{"compound": "three-coordinate oxygen vacancy neighboring lanthanum in HfO2 at a relative chemical potential Δμ(O) of −4.4 eV", "method": "hybrid DFT (HSE06)", "remark": "Fermi level 2 eV below the conduction edge", "E^f [eV]": 2.80}